formula & space group & measured & functional & theoretical smallest direct gap [eV] \\
\hline
KScS$_2$O$_8$ & P$\bar{3}$m1 & - & PBE0 & 7.02 \\
GdCuS2 & P21/c & - & r2SCAN+D3 & 1.51 \\
ZrCeBa$_2$O$_6$ & C2/m & - & HSE06 hybrid DFT & 4.25 \\
AlAgTe$_2$ & Pna2$_1$ & AlAgTe2 (I-42d): band gap 2.27 eV & HSE06 hybrid DFT & 2.17 \\